Compound & Case & Functional & Remark & Result \\
\hline
InGaZnO$_{4}$ (amorphous, low density, 5.53 g/cm³) & Ga atom (neighbours O at 1.81, 1.82 and 1.83 Å; nearest metal Ga at 2.64 Å; 2.44 Å from the defect) at an O vacancy holding one H (charge 0; as H on metal; the missing O was bonded to 1 In and 2 Ga; nearest metals Ga at 1.6 Å, In at 2.1 Å, Ga at 2.4 Å, In at 3.5 Å and Zn at 3.5 Å) & r²SCAN & not checked against measurements; a learned potential made the glass; this method's Ga and In couplings were 30 to 70% too small in two measured radicals; the isotropic part lacks core polarization; this form is never the stable one in HSE06 & ⁶⁹Ga isotropic hyperfine coupling constant 402 MHz; principal ⁶⁹Ga hyperfine coupling constant of smallest magnitude 352 MHz; intermediate-magnitude ⁶⁹Ga A-tensor principal component 359 MHz; largest-magnitude principal value of the ⁶⁹Ga hyperfine tensor 495 MHz \\
hydroxylated monoclinic HfO2(-111), with 2.3 terminal OH and 2.3 bridging OH per nm² & surface Hf atom (bonded to 6 O, and to F of the adsorbate; 1.9 Å below the adsorbate-free surface's top heavy atom) beside intact adsorbed CF4, coverage 0.76 per nm² & HSE06 ΔSCF on r²SCAN+rVV10 geometries & its lab check passed, but had no case like this; its calibration, in a metal, may not carry over; less sure for a transition metal in a compound & hafnium 4f7/2 ionisation energy referred to the adsorbate-free surface's vacuum level after calibration against a single measured line 21.54 eV \\
GeCl2 adsorbed on α-cristobalite SiO2(101) with 4.9 single silanols per nm² & coverage 0.61 per nm², intact & r²SCAN+rVV10 & this method missed its lab check & E$_{ad}$ (negative values indicate attraction to the surface) -0.94 eV \\
BHCl$_{2}$* on Mo(111) & - & rev-vdW-DF2 & this method missed its lab check on binding energies & Gibbs free energy change on adsorption (harmonic) at 200 °C and 10 Pa -1.26 eV; Gibbs free energy change on adsorption (harmonic) at 300 °C and 10 Pa -1.00 eV; Gibbs free energy change on adsorption (harmonic) at 400 °C and 10 Pa -0.75 eV \\
clean Ru(0001) & reaction HfCl4 → HfCl3* + Cl* at a full inhibitor layer of methanesulfonic acid (bound by MeSO3H → CH3SO3* + ½ H2; 5.7 per nm²), less one molecule per cell,, 1.57 nm² surface unit cell & r²SCAN+rVV10 & not checked against measurements; a product has no bond to the surface, and might desorb; includes a rearrangement of the surface; the inhibitors move aside, over an unknown barrier & reaction energy with the products still adsorbed, referenced to the separated reactants -1.17 eV \\